{"compound": "α-Al2O3", "space_group": "R-3c", "system": "interstitial Fe, charge +3, spin 1/2, about Ci symmetry, nucleus: O with 1 Fe at 1.88 Å and 4 Al at 1.91 to 2.16 Å, 1.88 Å from the atom with the most spin, mean of 2 alike", "method": "DD-PBE0 on HSE06 geometries", "isotropic ¹⁷O hyperfine coupling a [MHz]": 0.63, "axial ¹⁷O hyperfine coupling b (A∥ = a + 2b) [MHz]": -4.84, "quadrupole coupling eQVzz/h of ¹⁷O [MHz]": -2.88, "net spin on the atom (in its Voronoi cell) [electrons]": 0.007}
{"compound": "otherwise hydrogen-covered silicon (001)-(2×1) surface", "system": "reaction SiH3Cl(g) → SiH2Cl* + H* (dissociative adsorption) at the two atoms of one dimer (bare Ge and bare Ge), slab model with a 2.36 nm² lateral cell", "method": "transition-state theory on rev-vdW-DF2//r²SCAN+rVV10", "remark": "r2SCAN+rVV10 missed its lab check on barriers", "log10 of the rate constant of crossing the barrier in s⁻¹ (from the adsorbed state, 800 °C)": 10.1}
{"compound": "unmodified ruthenium (0001)", "system": "ordered monolayer of the sulfonic acid C4H10O3S (R-SO3H → RSO3* + ½ H2, R = butyl)", "method": "rev-vdW-DF2", "remark": "this kind of calculation missed its lab check", "packing density with the lowest energy per molecule (out of 3.17, 3.97 and 4.54) [molecules/nm²]": 4.54}
{"compound": "initially bare Au(100), after adsorbing 11.9 Br per nm²", "system": "removal of one surface atom as AuBr3(g), 1.34 nm² cell", "method": "RPBE//r²SCAN+rVV10", "remark": "not checked against measurements; a rebuilt layer, which a real surface needn't reach; an upper bound", "removal energy (at the easiest site found, with any ligands taken from the surface) [eV]": 0.28}